Calculated properties

According to transition-state theory on HSE06-D3(BJ)//r2SCAN+rVV10, bis(ethylcyclopentadienyl)ruthenium adsorbed on a full inhibitor layer of butanoic acid (bound by nPrCOOH + OH* → C4H7O2* + H2O; 0.7 per nm²) on methyl-terminated amorphous SiO2 with residual OH (2.8 Si-CH3 and 1.4 OH per nm²), a model of SiOCH (1.45 nm² cell) (remark: not checked against measurements; one patch of a glass that a learned potential made; the slab may have a lower form; with estimated vibrations) has an activation energy for molecular desorption from the Arrhenius equation at 250 °C of 0.66 eV, a lg(k_des/s⁻¹), molecular desorption, T = 150 °C of 10.3, a lg(k_des/s⁻¹), molecular desorption, T = 250 °C of 11.9 and a lg(k_des/s⁻¹), molecular desorption, T = 350 °C of 12.9.

According to transition-state theory on rev-vdW-DF2//r2SCAN+rVV10, MoCl5 adsorbed on a full inhibitor layer of benzotriazole (bound by benzotriazole + NH2* → C6H4N3* + NH3; 3.4 per nm²) on amorphous Si3N4 with 4.3×10¹⁴ cm⁻² NH2 and 4.3×10¹⁴ cm⁻² NH (1.16 nm² cell) (remark: not checked against measurements; one patch of a glass that a learned potential made; the slab has a lower form; with estimated vibrations) has an activation energy for molecular desorption from the Arrhenius equation at 400 °C of 0.50 eV, a lg(k_des/s⁻¹), molecular desorption, T = 250 °C of 11.7 and a lg(k_des/s⁻¹), molecular desorption, T = 400 °C of 12.8.

At the transition-state theory on optB88-vdW//r2SCAN+rVV10 level, (tert-butylimido)tris(dimethylamido)tantalum adsorbed on a full inhibitor layer of (dimethylamino)trimethylsilane (bound by SiMe3(NMe2) → SiC5H14N* + ½ H2; 2.0 per nm²), less one molecule per cell, on bare W(110) (1.48 nm² cell) (remark: not checked against measurements; with estimated vibrations) shows an activation energy for molecular desorption from the Arrhenius equation at 250 °C of 1.88 eV, a lg(k_des/s⁻¹), molecular desorption, T = 150 °C of 1.4, a lg(k_des/s⁻¹), molecular desorption, T = 250 °C of 5.7 and a lg(k_des/s⁻¹), molecular desorption, T = 350 °C of 8.6.

At the transition-state theory on optB88-vdW//r2SCAN+rVV10 level, bis(acetylacetonato)dicarbonylruthenium adsorbed on bare ruthenium(0001) (1.57 nm² cell) (remark: not checked against measurements; the adsorbed molecule has a nearly broken bond) shows an activation energy for molecular desorption from the Arrhenius equation at 250 °C of 3.44 eV, a lg(k_des/s⁻¹), molecular desorption, T = 150 °C of -20.1, a lg(k_des/s⁻¹), molecular desorption, T = 250 °C of -12.2, a lg(k_des/s⁻¹), molecular desorption, T = 350 °C of -6.9 and a lg(k_des/s⁻¹), molecular desorption, T = 450 °C of -3.2.